Q: What does GGA-PBEsol give for Li5In4 (P-3m1)?
A: The density of states within about 0.4 eV of the Fermi energy is 0.175 states/eV per atom.